InP(110) (clean surface), F atom (bonded to Mo; one of 6 alike) of intact adsorbed MoF6, coverage = 0.68/nm2 by r2SCAN+rVV10 => bond length F-Mo 1.85 Å, height above the adsorbate-free surface's top heavy atom 3.7 Å